Computed values

PdNi2 [P-3m1, no. 164], (0001)-oriented surface, 12.4-Å-thick slab / r²SCAN+rVV10 / DOS within ~0.2 eV of E_F 1.009 states/eV per atom / electron spin polarization in an energy window around E_F -64.76 % / max. atomic spin moment m_s 0.983 μ_B
Sc2Te3 [C2/m, no. 12] / PBEsol (remark: without LO-TO splitting) / highest phonon wavenumber at q = 0 (without LO–TO splitting) 257 cm⁻¹
MgZnSi2P4 [I-4, no. 82], gold on the zinc site, 1/5 substitution / r²SCAN0 / calculated gap between the highest occupied and lowest unoccupied levels 1.179 eV / total magnetization of the cell 1 μ_B / max. atomic spin moment m_s 0.187 μ_B
AlNbC2 [R-3m], (10-10) surface, 9.0 Å film / r²SCAN+SOC / surface energy γ 3.14 J/m2
Ti3Ta2Nb2Ru7 [Pm, no. 6] / r2SCAN / a-axis lattice constant 7.149 Å / lattice constant b 3.076 Å / unit cell dimension c 9.701 Å
cinnabar-type HgSe [P3221, no. 154], carbon on the selenium site, 1/12 substitution / rVV10 / ΔE_sub 5.08 eV
NiPt3TiSi3 [Cmm2, no. 35] / r2SCAN / density 11.58 g/cm^3 / nearest-neighbor distance averaged over all atoms 2.469 Å / a-axis lattice constant 5.525 Å / lattice constant b 7.764 Å / unit cell dimension c 5.189 Å / average distance from Ni to its 12 nearest neighbors 2.697 Å
Au5Ga2Ge2 [C2/m], Si substituting for Ga, 1 in 6 / PBEsol (remark: doubtful: it relaxed to a cell whose proportions differ from the given one's by over 8%) / ΔE_sub 0.51 eV
Mn3Co2, (001) film, about 9 Å thick ({11-21} on the underlying hexagonal axes) / PBEsol+DMFT / calculated energy band gap 0.00 eV
AgCu2Al [Pmmn, no. 59], (100)-oriented surface, 6.4-Å-thick slab / HSEsol (remark: doubtful: it includes the strain energy of another functional's geometry) / surface energy γ 1.37 J/m2
CuTa2O6 [Imm2, no. 44], (100)-oriented surface, 5.7-Å-thick slab / HSE06 / IP 7.67 eV
MgSeO3 [Pnma, no. 62], (100)-oriented surface, 8.8-Å-thick slab / MACE-MPA-0 (machine-learned potential) / surface energy γ 0.56 J/m2
Ag2ZnGeSe4 [I-4, no. 82] / PBEsol / calculated gap between the highest occupied and lowest unoccupied levels 0.106 eV
Ga2Te4Se [C2/m, no. 12] / HSE06+D3(BJ) (remark: doubtful: the cell and its end members may not have kept one structure) / formation energy referenced to the C2/m phases of Ga2Se5 and Ga2Te5 62.56 meV per atom
Hf2TiTaS2Te5Se [Pm] / LDA (remark: doubtful: it includes the strain energy of another functional's geometry) / ΔH_f -0.90 eV atom⁻¹
Au6Ag15Zn10Ni2 [C2/m], middle pair / PBEsol / DOS within ~0.4 eV of E_F 0.343 states/eV per atom